Simulation summary

According to r²SCAN, an O atom (neighbours Ga at 2.01 Å (which has 5 O), Ga at 2.02 Å (6 O), In at 2.15 Å (6 O), Zn at 2.18 Å (4 O); 2.83 Å from the defect) at an O vacancy holding one H (charge 0; as H on metal; the missing O was bonded to 1 In, 1 Ga and 1 Zn; nearest metals Ga at 1.9 Å, Zn at 1.9 Å, In at 2.5 Å, Ga at 2.6 Å and In at 2.9 Å) in amorphous InGaZnO4 (remark: not checked against measurements; a learned potential made the glass; it may ionize in a larger cell; this form is never the stable one in HSE06) has an isotropic ¹⁷O hyperfine constant a_iso of -61.4 MHz, a smallest-magnitude principal value of the ¹⁷O hyperfine tensor of -51.3 MHz, a ¹⁷O hyperfine principal value (intermediate in magnitude) of -51.3 MHz and a largest-magnitude principal component of the oxygen-17 hyperfine interaction of -81.6 MHz.